{"compound": "amorphous In-Ga-Zn oxide (In:Ga:Zn = 4:2:3)", "system": "O atom (neighbours Zn at 1.99 Å (which has 4 O), Zn at 2.00 Å (4 O), In at 2.10 Å (4 O), In at 2.21 Å (4 O); 2.78 Å from the defect) at an O vacancy (charge +1; the missing O was bonded to 2 In and 1 Zn; nearest metals In at 2.0 Å, Zn at 2.1 Å, In at 2.2 Å, Ga at 3.5 Å and In at 3.5 Å)", "method": "HSE06 on r2SCAN geometries", "remark": "not checked against measurements; a learned potential made the glass; it may ionize in a larger cell; this form is never the stable one in HSE06", "A_iso(¹⁷O) [MHz]": -158, "¹⁷O HFC tensor principal value of least magnitude [MHz]": -139, "intermediate-magnitude ¹⁷O A-tensor principal component [MHz]": -141, "largest-magnitude principal value of the ¹⁷O hyperfine tensor [MHz]": -195}
{"compound": "a-InGaZnO (In:Ga:Zn = 2:1:3)", "system": "O atom (neighbours Ga at 1.97 Å (which has 4 O), Zn at 1.98 Å (3 O), Zn at 1.98 Å (4 O), Zn at 2.06 Å (4 O); 2.48 Å from the defect) at an O vacancy (charge +1; the missing O was bonded to 2 In, 1 Ga and 1 Zn; nearest metals In at 1.9 Å, Zn at 2.2 Å, Ga at 2.3 Å, In at 2.8 Å and Zn at 3.7 Å)", "method": "LAK on r2SCAN geometries", "remark": "not checked against measurements; a learned potential made the glass; this form is never the stable one in HSE06", "A_iso(¹⁷O) [MHz]": -43.9, "¹⁷O HFC tensor principal value of least magnitude [MHz]": -35.1, "intermediate-magnitude ¹⁷O A-tensor principal component [MHz]": -35.2, "largest-magnitude principal value of the ¹⁷O hyperfine tensor [MHz]": -61.4}
{"compound": "a-Ga-Zn-O (cation ratio Ga:Zn = 5:1)", "system": "O atom (neighbours Ga at 1.87 Å (which has 4 O), Ga at 1.91 Å (4 O), Ga at 2.07 Å (5 O); H at 2.00 Å; 2.0 Å from the defect) at interstitial H (charge 0; as H on metal; nearest metals Ga at 2.0 Å, Ga at 2.1 Å, Ga at 2.3 Å, Ga at 2.5 Å and Ga at 3.0 Å)", "method": "LAK on r2SCAN geometries", "remark": "a learned potential made the glass; this form is never the stable one in HSE06", "A_iso(¹⁷O) [MHz]": -67.0, "¹⁷O HFC tensor principal value of least magnitude [MHz]": -37.0, "intermediate-magnitude ¹⁷O A-tensor principal component [MHz]": -38.0, "largest-magnitude principal value of the ¹⁷O hyperfine tensor [MHz]": -126}
{"compound": "a-InGaZnO (In:Ga:Zn = 2:3:1)", "system": "O atom (neighbours Ga at 1.87 Å (which has 4 O), In at 2.09 Å (4 O), In at 2.14 Å (5 O); 2.57 Å from the defect) at an O vacancy holding one H (charge 0; as H on metal; the missing O was bonded to 2 In, 1 Ga and 1 Zn; nearest metals In at 1.9 Å, In at 2.0 Å, In at 2.6 Å, In at 2.8 Å and Ga at 3.4 Å)", "method": "HSE06 on r2SCAN geometries", "remark": "not checked against measurements; a learned potential made the glass; this form is never the stable one in HSE06", "A_iso(¹⁷O) [MHz]": -64.8, "¹⁷O HFC tensor principal value of least magnitude [MHz]": -50.4, "intermediate-magnitude ¹⁷O A-tensor principal component [MHz]": -50.5, "largest-magnitude principal value of the ¹⁷O hyperfine tensor [MHz]": -93.4}
{"compound": "a-InGaZnO (In:Ga:Zn = 1:4:1)", "system": "O atom (neighbours Ga at 1.87 Å (which has 4 O), Ga at 1.89 Å (3 O), Ga at 2.00 Å (4 O); 2.84 Å from the defect) at an O vacancy (charge +1; the missing O was bonded to 3 Ga; nearest metals Ga at 1.7 Å, Ga at 1.9 Å, Ga at 2.6 Å, Zn at 3.4 Å and Ga at 3.4 Å)", "method": "r2SCAN meta-GGA", "remark": "not checked against measurements; a learned potential made the glass; this form is never the stable one in HSE06", "A_iso(¹⁷O) [MHz]": -62.0, "¹⁷O HFC tensor principal value of least magnitude [MHz]": -43.0, "intermediate-magnitude ¹⁷O A-tensor principal component [MHz]": -44.0, "largest-magnitude principal value of the ¹⁷O hyperfine tensor [MHz]": -98.0}
{"compound": "amorphous InGaZnO4 (a-InGaZnO4)", "system": "O atom (neighbours Zn at 1.89 Å (which has 3 O), In at 2.04 Å (6 O), In at 2.13 Å (5 O); 3.41 Å from the defect) at an O vacancy holding one H (charge 0; as H on metal; the missing O was bonded to 1 In, 1 Ga and 1 Zn; nearest metals In at 1.9 Å, Zn at 2.0 Å, Ga at 2.3 Å, In at 2.8 Å and In at 3.5 Å)", "method": "r2SCAN meta-GGA", "remark": "not checked against measurements; a learned potential made the glass; it may ionize in a larger cell; this form is never the stable one in HSE06", "A_iso(¹⁷O) [MHz]": -60.5, "¹⁷O HFC tensor principal value of least magnitude [MHz]": -52.7, "intermediate-magnitude ¹⁷O A-tensor principal component [MHz]": -53.2, "largest-magnitude principal value of the ¹⁷O hyperfine tensor [MHz]": -75.6}
{"compound": "a-InGaZnO (In:Ga:Zn = 1:3:6)", "system": "O atom (neighbours Ga at 1.85 Å (which has 4 O), Zn at 1.93 Å (4 O), Zn at 1.98 Å (4 O); H at 2.18 Å; 2.18 Å from the defect) at interstitial H (charge 0; as H on metal; nearest metals Zn at 1.8 Å, Zn at 1.8 Å, Ga at 2.9 Å, Ga at 2.9 Å and Zn at 3.2 Å)", "method": "LAK on r2SCAN geometries", "remark": "a learned potential made the glass; the structure isn't a minimum in HSE06; this form is never the stable one in HSE06", "A_iso(¹⁷O) [MHz]": -60.0, "¹⁷O HFC tensor principal value of least magnitude [MHz]": -25.0, "intermediate-magnitude ¹⁷O A-tensor principal component [MHz]": -25.0, "largest-magnitude principal value of the ¹⁷O hyperfine tensor [MHz]": -131}
{"compound": "a-InGaZnO (In:Ga:Zn = 4:1:1)", "system": "O atom (neighbours In at 2.10 Å (which has 4 O), Zn at 2.13 Å (5 O), In at 2.27 Å (6 O), In at 2.29 Å (4 O); 3.31 Å from the defect) at an O vacancy holding one H (charge 0; as H on metal; the missing O was bonded to 2 In, 1 Ga and 1 Zn; nearest metals Zn at 1.9 Å, In at 1.9 Å, Zn at 2.7 Å, In at 2.7 Å and In at 3.5 Å)", "method": "LAK on r2SCAN geometries", "remark": "not checked against measurements; a learned potential made the glass; it may ionize in a larger cell; this form is never the stable one in HSE06", "A_iso(¹⁷O) [MHz]": -64.4, "¹⁷O HFC tensor principal value of least magnitude [MHz]": -55.0, "intermediate-magnitude ¹⁷O A-tensor principal component [MHz]": -55.3, "largest-magnitude principal value of the ¹⁷O hyperfine tensor [MHz]": -83.0}